Computed values

compound	space group	case	method	remark	result
amorphous indium gallium zinc oxide with an atomic ratio of In:Ga:Zn = 2:3:1	-	O atom (bonded to 2 Ga and 1 Zn; to 2 Ga without the defect; 3.92 Å from the defect) at an O vacancy (charge +2; the missing O was bonded to 2 In, 1 Ga and 1 Zn; nearest metals In at 2.0 Å, Zn at 2.0 Å, In at 2.4 Å, Ga at 2.6 Å and Ga at 3.6 Å)	DFT-r2SCAN	such values missed their lab check; a learned potential made the glass	¹⁷O C_Q -6.43 MHz; asymmetry parameter η of the electric field gradient tensor 0.56
(101) surface of α-cristobalite SiO2 with a single-silanol density of 4.9 nm⁻²	-	C atom (in a molecule with no bond to the surface; bonded to 2 H and 2 C; one of 5 alike) of intact adsorbed (1,5-cyclooctadiene)(ethylcyclopentadienyl)iridium, coverage 0.61 per nm²	PBEsol ΔSCF on r²SCAN+rVV10 geometries	its lab check passed, but had no case like this	C 1s BE (vs. E_vac of the adsorbate-free surface, one-point calibration to experiment) 290.06 eV
NiSi	Pnma	N-N pair (N off-centre on a vacant Ni site), MnP type structure, 96-site supercell, 3.08 Å apart, on lattice sites 3.34 Å apart, sharing 1 host neighbour, each N beside 3 Si and 1 Ni	PBEsol on rescaled r²SCAN geometries	not checked against measurements; may include binding to the vacancy beside N; the interaction reaches far, so further shells and periodic images may matter	E_b (positive if bound) -0.377 eV
zincblende GaAs	-	oxygen–tin complex (O_As–Sn_Ga), charge +1, spin 1/2, about C3v symmetry, nucleus: As with 4 Ga at 2.44 to 2.46 Å, 4.81 Å from the atom with the most spin, mean of 3 alike	r²SCAN on HSE06 geometries	this charge is never the stable one; the isotropic part lacks core polarization; in a test radical the isotropic part was over 25% off the all-electron value	A_iso(⁷⁵As) -2.64 MHz; ⁷⁵As anisotropic hyperfine constant b (A∥ = a + 2b) 1.07 MHz
GaP	F-43m	recoiling P atom, bonded to 4 Ga, 144-atom cell at 0 K, kicked about 3° off [-1-1-1], 3° from pointing at a bonded neighbour, on a line that passes 0.1 Å from the Ga atom 2.4 Å ahead	r²SCAN molecular dynamics	-	max. KE of any other atom (E_PKA = 6.91 eV) 3.6 eV; max. KE of any other atom (E_PKA = 8.29 eV) 4.5 eV; max. KE of any other atom (E_PKA = 9.95 eV) 5.6 eV; max. KE of any other atom (E_PKA = 11.9 eV) 6.9 eV
the reaction Si3H8* → SiH3SiH2* + SiH3* on Si-terminated NbSi2(10-12) precovered with 3.9 N(CH3)2 per nm²	-	1.53 nm² cell	optB88-vdW//rev-vdW-DF2	the same calculation in rev-vdW-DF2 missed its lab check on clean surfaces' barriers; an adsorbed state may be short-lived; it may split as it lands; the surface itself rearranges; the layer rearranges into a higher form than its reference, and a lower one may exist; only an estimate, as no saddle converged	activation energy from the adsorbed reactant 1.23 eV
bare W(110) surface	-	C atom (bonded to 3 H and N; one of 6 alike) of intact adsorbed HfCp(NMe2)3, coverage 0.88 per nm²	r²SCAN ΔSCF on r²SCAN+rVV10 geometries	not checked against measurements; partly dissociated, with a bond stretched by over 18%	initial-state part of the C 1s shift (relative to C bonded to 3 H and N in gaseous HfCp(NMe2)3, after adding the adsorbate-free surface's work function) 1.49 eV
AbA–BcB stacking of bilayer WSSe with its Se-W-S sheets in Se-to-Se contact	-	at -4% biaxial strain, sites lettered from the bottom, anions in capitals	rev-vdW-DF2 with spin-orbit coupling	not checked against measurements	VB splitting at K (top two bands) 35 meV; avg. ESP at upper-layer atoms minus avg. ESP at lower-layer atoms -19.5 mV
amorphous indium gallium zinc oxide with an atomic ratio of In:Ga:Zn = 4:1:1	-	O atom (of a hydroxyl; neighbours In at 2.15 Å (which has 6 O), In at 2.16 Å (5 O); H at 0.978 Å; 0.98 Å from the defect) at interstitial H (charge -1; as a hydroxyl; nearest metals In at 2.6 Å, In at 2.7 Å, In at 2.8 Å, Zn at 3.2 Å and In at 3.2 Å)	HSE06 ΔSCF on r²SCAN geometries	a learned potential made the glass; it may ionize in a larger cell; metals trap two of the electrons, and in HSE06 such forms are almost never as stable as charge +1; without the cell's charged background, about 0.2 eV higher per unit of positive charge	E_B(O 1s) − ⟨E_B(O 1s, defect-free film)⟩ 1.30 eV
third transition state in the aqueous cleavage of the Si-O bond of Si(NH2)2(OH)-OSiH3 (a cluster model of silicon oxynitride) by HO2⁻ (keeping its O-O bond)	-	3 further explicit waters, etchant at 1 mol/L, associative path; at this point: Si-O forms	B3LYP-D4/C-PCM	-	silicon–oxygen separation along the bond to the leaving group 1.707 Å; imaginary frequency magnitude 126 cm⁻¹; r(Si–O, forming) 2.559 Å; angle of the bond being formed to the leaving-group bond 171 deg
interstitial H in amorphous In-Sn oxide (In:Sn = 9:1)	-	153-atom sample no. 2	DD-PBE0	a learned potential made the glass; the activation energy is too high, to judge by measurements on In-Ga-Zn oxides	long-range diffusion barrier relative to the most stable site, q = +1 1.08 eV
bare α-Al2O3(1-102) slab	-	ordered monolayer of the carboxylic acid C13H26O2 (R-COOH → RCOO* + H*, R = dodecyl, H* on a surface anion), 4.11 molecules per nm², 1 per cell	rev-vdW-DF2	-	gauche defect count of the molecular tails 0 per cell; average number of bonds anchoring the adsorbate to the surface 2 per molecule; mean O_ads–Al_surf bond length 1.92 Å